ordered In0.25Al0.75N (P3m1, #156) | PET-OMat-S (machine-learned potential) | V/N: 11.9 Å³ per atom
NbMoS4 (P-6m2, #187), neutral Nb_Mo defect, 24-atom cell, from the pure elements | SCAN (remark: doubtful: it includes the strain energy of another functional's geometry) | defect formation enthalpy ΔHf: -0.53 eV
Fe2PtNi (Pmmm, #47) | EAM (force field) | incompressibility: 167 GPa
NiCoO2 (R-3m, #166) | PBE | mean carrier speed at the Fermi energy: 2.754 10⁵ m/s
B6N3AsP2 (P31m, #157) | LDA (remark: doubtful: the gap is so narrow that the bands may be inverted) | hole eff. mass (directional harmonic avg.): 0.343 m_e
(0001) alpha-quartz SiO2 surface, 9.1 Å film | HSE06@PBE | calculated band gap: 5.64 eV [experiment: bulk SiO2 (quartz, P3121): band gap = 9.0 eV (approximate)]
(1 1 0) TiWMoNi surface (F-43m, #216), 4.4 Å film | PBE | mean nearest-neighbor separation: 2.493 Å | film thickness (nucleus to nucleus): 2.325 Å | minimum distance between any two atoms: 2.446 Å
YAl2 (Fd-3m) | WC | density of electronic states g(E) within roughly 0.4 eV on either side of the Fermi level: 0.526 states/eV per atom